| compound | symmetry | system | method | calculated band-gap energy [eV] |
|---|---|---|---|---|
| Y2CoMnO6 | P21/c, no. 14 | (010) slab, 11.1 Å film | HSE06 | 1.74 |